{"compound": "Al8Sc3Ti", "space_group": "R3m, #160", "method": "DFT (r2SCAN)", "mean Bader basin volume (Sc) [Å³]": 12.6, "mean Bader basin volume (Ti) [Å³]": 14.9, "mean Bader basin volume (Al) [Å³]": 19.6}
{"compound": "Na3Ce2NpS6", "space_group": "C2/m", "method": "DFT (r2SCAN)", "mean Bader basin volume (Na) [Å³]": 9.7, "mean Bader basin volume (Ce) [Å³]": 20.4, "mean Bader basin volume (Np) [Å³]": 21.1, "mean Bader basin volume (S) [Å³]": 34.1}